| crystal | space group | functional | formation energy from the elements [eV per atom] | experimental value |
|---|---|---|---|---|
| Sc₃PtRh₂Ga₃ intermetallic | P-62m | PET-OMAD-S (machine-learned potential) | -0.93 | - |
| barium aluminum carbide BaAl₂C₂ | P-3m1 | DFT (PBEsol) | -0.01 | - |
| Nb₂PtAl₃ intermetallic | Cmmm | PET-OMat-S (machine-learned potential) | -0.57 | - |
| Cs₂O₅P₂S | Imm2 | DFT (PBEsol) | -1.96 | - |
| α-NiS | P63/mmc | DFT (r2SCAN) | -0.37 | formation enthalpy -92.8 kJ/mol (NiAs type, 298 K) |
| BaScAl intermetallic | P4/nmm | DFT (PBEsol) | -0.14 | - |
| tungsten diarsenide (WAs₂) | P-6m2 | DFT (LDA) | -0.04 | - |
| AsBa₂In₂P₃Sr | Cm | hybrid DFT (HSE06) | -0.93 | - |
| Bi₂BrIZn₄ | I-4 | PET-OMAD-S (machine-learned potential) | -0.13 | - |
| AsIn₃P₂ | Cm | hybrid DFT (HSE06) | -0.34 | - |
| WRh₂Cu intermetallic | I4/mmm | hybrid DFT (HSE06) | -0.21 | - |
| Al2SnS | I-42d | DFT (PBEsol) | -0.27 | - |